1. monoclinic Hf₃S₂SeTe₃ (space group #8): HSE06+D3(BJ) DOS near E_F (about ±0.4 eV) 0.079 states/eV per atom
2. hexagonal Pt₂B (space group #194): PBEsol DOS near E_F (about ±0.4 eV) 0.510 states/eV per atom
3. tetragonal Y₄RuNi₃ (space group #123), neutral Ru on the Ni site (site 1 of 2), 32-site supercell: r²SCAN DOS near E_F (about ±0.4 eV) 0.550 states/eV per atom
4. tetragonal Ba₂Ga₇Sn (space group #115), neutral Ga interstitial, 30-site supercell: PBEsol DOS near E_F (about ±0.4 eV) 0.309 states/eV per atom
5. cubic NiBiSe (space group #198), neutral Se on the Bi site, 24-site supercell: r²SCAN DOS near E_F (about ±0.4 eV) 0.524 states/eV per atom
6. monoclinic Sr₃Au₄Al₂ (space group #12), substitutional Ag on the Au site (3-fold site), sublattice concentration 1/12: r2SCAN+D3(BJ)+SOC DOS near E_F (about ±0.4 eV) 0.501 states/eV per atom
7. TiZr2TaSe8 (space group C2/m), Br substituting for Se (site 1 of 4), 1 in 16: MS1 DOS near E_F (about ±0.4 eV) 0.289 states/eV per atom
8. trigonal HfTi₄Se₈Te₂ (space group #164): HISS DOS near E_F (about ±0.4 eV) 0.222 states/eV per atom